We ran scalar-relativistic MP2 on an isolated pair of neutral La and Re atoms (lowest electronic state found, spin-unrestricted) (remark: unlike r2SCAN's) and found that its number of excess majority-spin electrons at a distance of 0.8 Å is 2, its number of excess majority-spin electrons at a distance of 1.8 Å is 0.00 and its number of excess majority-spin electrons at a distance of 2 Å is 0.00.

We ran scalar-relativistic MP2 on a neutral La atom interacting with a neutral Pb atom in vacuum (lowest electronic state found, unrestricted calculation) (remark: unlike r2SCAN's) and found that its number of excess majority-spin electrons at a distance of 0.7 Å is 3 and its number of excess majority-spin electrons at a distance of 2.6 Å is 3.